According to RPBE, intermetallic Tb2Co2In (010) (Cmmm) has a RPBE ΔE_ads(*H) of -0.58 eV. According to RPBE, the (40-3) face of titanium silicide (Ti8Si) (C2/m) (slab: large) has a RPBE ΔE_ads(*H) of -0.951 eV. At the RPBE level, the (10-12) face of yttrium hafnium nitride (YHf2N3) (P-3m1) shows a RPBE ΔE_ads(*H) of -0.419 eV. According to RPBE, intermetallic TbFe6Ga6 (010) (Immm) has a RPBE ΔE_ads(*H) of -0.68 eV, a *OH adsorption energy ΔE from RPBE of -0.97 eV and an energy of adsorption of H minus that of OH using the Hammer–Hansen–Nørskov revised PBE (RPBE) functional of 0.29 eV.